According to SevenNet-l3i5 (machine-learned potential), Lu8O8H7F (space group R3m) has a formation energy from the elements of -2.51 eV/atom.
At the DFT (r2SCAN) level, AsHf₂NiP (space group No. 194) shows a formation energy from the elements of -1.15 eV/atom.
According to PET-MAD-S 1.6 (machine-learned potential), Mg2Hg8S2Te7Se (space group Pm) has a formation energy from the elements of -0.39 eV/atom.
At the DFT (r2SCAN) level, NaBa2O6I (space group Fm-3m) shows a formation energy from the elements of -2.10 eV/atom.
According to MS2, Cu₄Ge₂HgS₂Se₆Zn (space group No. 8) (remark: doubtful: it includes the strain energy of another functional's geometry) has a formation energy from the elements of -0.26 eV/atom.
According to optB88-vdW, Ge₄PbSi₁₀Sn (space group No. 38) has a formation energy from the elements of 0.13 eV/atom.
According to DFT (r2SCAN), HfZr5In4 (space group P4/mmm) has a formation energy from the elements of -0.36 eV/atom.
According to DFT (r2SCAN), GeMoSi (space group No. 129) has a formation energy from the elements of -0.31 eV/atom.